Within r²SCAN, an O atom (bonded to 3 In and 1 Zn; 3.98 Å from the defect) at interstitial H (charge -1; as H on metal; nearest metals In at 1.9 Å, In at 2.0 Å, Ga at 2.7 Å, Ga at 2.8 Å and Zn at 3.0 Å) in amorphous InGaZnO4 (cooled at 3 K/ps) (remark: not checked against measurements; a learned potential made the glass; usually not the lowest form at this charge; without the cell's charged background, about 0.2 eV higher per unit of positive charge; with the core hole its sign may differ) is found to have an initial-state O 1s binding-energy shift (relative to its element's mean in the defect-free film) of -0.03 eV and an initial-state O 1s binding-energy shift (relative to the same atom without the defect) of -0.09 eV.

a single Cu adatom on Ta(110) with Co in a quarter of its top layer was studied in transition-state theory on r2SCAN+rVV10 with PBEsol's prefactor (remark: not checked against measurements; the slab's magnetism may be an artefact; the added element's arrangement is assumed; the prefactor is assumed, and may be tenfold off), where its rate per path of exchange with a surface atom (25 °C) equals 0.24 s⁻¹, its rate per path of exchange with a surface atom (100 °C) equals 98 s⁻¹, its rate per path of exchange with a surface atom (250 °C) equals 93000 s⁻¹ and its rate per path of exchange with a surface atom (400 °C) equals 4.2e+06 s⁻¹.

heavily tellurium-doped 3C-SiC (F-43m, doping concentration 1.5×10²¹ cm⁻³, 3.12% C-site substitution) (neutral dopants arranged periodically, fixed undoped r2SCAN cell, without spin-orbit interaction) was studied in TASK on r2SCAN geometries (remark: not checked against measurements), where its Fermi level above the conduction band edge (undoped host with as many electrons in rigid bands) equals 1.031 eV and its density of states at the Fermi level (undoped host with as many electrons in rigid bands) equals 5.2e+21 per eV per cm³.

Within PBE0-D3(BJ)//ωB97X-D3(BJ), the gas-phase dissociative ionization e⁻ + SnMeI2 → SnMeI⁺ + I + 2 e⁻ (remark: not checked against measurements) is found to have a thermochemical threshold energy at 0 K of 9.70 eV.

dissociative electron attachment to gas-phase AlClBr yielding Br⁻ and AlCl was studied in PBE0-D3(BJ)//ωB97X-D3(BJ) (remark: not checked against measurements), where its thermochemical threshold energy at 0 K equals -0.79 eV.

Within r2SCAN+rVV10, atomic oxygen at the coherent boundary between (111)-oriented Cu and two-layer h-BN (lowest-energy site, one solute atom per 0.66 nm², 1:1 surface unit cell match, twist angle 0°, BN strain 0.7% and 0.7%) (remark: an idealized interface, with no sites tried inside the BN) is found to have a shortest O-B distance from the solute of 1.55 Å, a shortest O-Cu distance from the solute of 1.93 Å, a Bader charge of the O solute of -1.28 e and a Voronoi volume of the O solute of 9.6 Å³.

Within transition-state theory on PBEsol, a lone rhodium adatom at a B step on Rh(111) whose edge has manganese in every second site (remark: the same calculation in r2SCAN+rVV10 missed its lab check on barriers; the adatom is metastable, as it's lower once it enters or rearranges the surface; the added element's arrangement is assumed) is found to have a rate per path of descending the step by a hop (25 °C) of 0.69 s⁻¹, a rate per path of descending the step by a hop (100 °C) of 220 s⁻¹, a rate per path of descending the step by a hop (250 °C) of 160000 s⁻¹ and a rate per path of descending the step by a hop (400 °C) of 6.3e+06 s⁻¹.

Within LAK on r2SCAN geometries, an O atom (bonded to 1 In, 1 Ga and 1 Zn; 3.67 Å from the defect) at interstitial H (charge -1; as a hydroxyl; nearest metals Ga at 2.3 Å, Zn at 2.4 Å, Zn at 2.5 Å, Zn at 2.6 Å and Zn at 2.6 Å) in amorphous In-Ga-Zn-O (In:Ga:Zn = 1:3:6) (remark: such values missed their lab check; a learned potential made the glass; metals trap two of the electrons, and in HSE06 such forms are almost never as stable as charge +1; includes a lasting rearrangement of the glass) is found to have a quadrupole coupling C_Q of ¹⁷O of 4.11 MHz.

Within HISS, a vacancy of In in bixbyite In2O3 (space group Ia-3) (on the In site with 6 O neighbours at a mean 2.19 Å, net spin 0 μB at charge -1 and 1 μB at charge -2, in a metastable form at charge -1) (remark: one charge is never the lowest (negative U); a lower electronic state was found; one vibration describes it poorly; the host also self-traps holes; such barriers missed their lab check, and real ones can be far lower) is found to have a classical capture barrier from the configuration-coordinate curves (hole capture at charge -2) of 0.47 eV.

AlMe3 adsorbed on a free monolayer of WSe2 (coverage 0.66 per nm², intact) was studied in r2SCAN+rVV10, where its shortest bond from adsorbate Al to surface Se equals 2.97 Å.

layered hexagonal phase of AlN containing zinc at 33.3% and vanadium at 16.7% of the cation sites, constrained to stay flat (fully relaxed, single Al24Zn16V8N48 SQS) was studied in r²SCAN (remark: not checked against measurements), where its lattice constant a equals 3.324 Å and its lattice constant c equals 4.368 Å.

The I1 stacking fault on (0001) in Ru (space group P63/mmc) (under 2% tensile biaxial strain in the plane) was studied in r²SCAN (remark: rough), where its expansion normal to the fault equals 0.04 Å.

Within CCSD(T)//ωB97X-D3(BJ), electron-attachment-induced NH2 loss from gas-phase MoO(NH2)2 giving MoO(NH2)⁻ (remark: not checked against measurements; some of this molecule's thresholds have a large triples correction; a ground state's spin is unsure) is found to have a thermochemical threshold energy at 0 K of 2.78 eV.

A surface Mg atom (bonded to 5 O, and to O of the adsorbate; 0.1 Å above the adsorbate-free surface's top heavy atom; one of 2 alike) beside intact adsorbed acetylacetone (enol) on bare (100) face of MgO (coverage = 0.71/nm2) was studied in HSE06 ΔSCF on r2SCAN+rVV10 geometries (remark: at best metastable, as a reacted form is lower), where its core-level Mg 2p3/2 binding-energy shift (relative to the substrate's own line) equals 0.63 eV.

the gas-phase dissociation HfCl2Br → HfCl2 + Br was studied in B2GP-PLYP-D3(BJ)//ωB97X-D3(BJ) (remark: not checked against measurements; spin-contaminated), where its bond dissociation energy at 0 K equals 4.56 eV.

Within rev-vdW-DF2 with spin-orbit coupling, a 6-layer stack of WS2 in AbA BcB CaC AbA BcB CaC stacking (sites lettered from the bottom, anions in capitals) (remark: not checked against measurements) is found to have a valence band maximum relative to the vacuum above (at Γ) of -5.448 eV, a share of the valence band maximum on layer 1 from the bottom of 0.00 %, a share of the valence band maximum on layer 2 from the bottom of 2 %, a share of the valence band maximum on layer 3 from the bottom of 9 %, a share of the valence band maximum on layer 4 from the bottom of 29 % and a share of the valence band maximum on layer 5 from the bottom of 44 %.